Simulation summary

[r2SCAN+D3(BJ)] (010) RbKSe5 surface (space group Cm), 8.4-Å-thick slab: surface formation energy = 0.3 J/m2
[HSE06 hybrid DFT] (001) Pd2Te surface (space group I4/mmm), 16.5-Å-thick slab (remark: doubtful: it includes the strain energy of another functional's geometry): surface formation energy = 1.0 J/m2
[PET-MAD-S 1.6 (machine-learned potential)] (11-20) Y2TeSe surface (space group P63/mmc), 4.1-Å-thick slab: surface formation energy = 0.7 J/m2
[HSE06 hybrid DFT] (11-20) HfZrN surface (space group P3m1), 11.3-Å-thick slab (remark: doubtful: it includes the strain energy of another functional's geometry): surface formation energy = 2.2 J/m2
[EAM (force field)] (11-20) δ-Pd2Al3 surface (space group P-3m1), 4.2-Å-thick slab: surface formation energy = 1.0 J/m2
[r2SCAN meta-GGA] In2AlSb3 (space group Imm2), (010) surface, 6.8 Å film: surface formation energy = 0.5 J/m2
[HSE06 hybrid DFT] NaVF4 (space group P21/c), (001) surface, 3.7 Å film: surface formation energy = 0.4 J/m2
[r2SCAN+SOC] ScGeTe (space group P4/nmm), (100) surface, 9.6 Å film (remark: doubtful: it includes the strain energy of another functional's geometry): surface formation energy = 1.0 J/m2
[PET-MAD-S 1.6 (machine-learned potential)] (110) MgZrIrAl surface (space group F-43m), 9.0-Å-thick slab: surface formation energy = 1.2 J/m2
[r2SCAN meta-GGA] (100) Y2Sc2Ge2N surface (space group I4/mmm), 6.4-Å-thick slab: surface formation energy = 1.6 J/m2
[PET-OMat-S (machine-learned potential)] (110) MnCu2In surface (space group Fm-3m), 4.3-Å-thick slab: surface formation energy = 1.1 J/m2
[PBEsol+U] Sr2ZnNAs (space group P21/m), (100) surface, 19.5 Å film (remark: doubtful: it includes the strain energy of another functional's geometry): surface formation energy = 0.6 J/m2